[HSE06] Rb4CuAu3O8 (Cm), at 0.5 GPa: cell volume per atom = 21.1 Å³ per atom
[PBEsol] ordered SrTe₀.₇₅S₀.₂₅ (Pm3̄m, cubic), +2% axial strain along [001] at fixed cross-section: theoretical electronic band gap = 1.71 eV